Formula	Space group	Method	Shear elastic modulus [GPa]	Young's modulus [GPa]
FeTiO3	#9	r2SCAN+U	73	192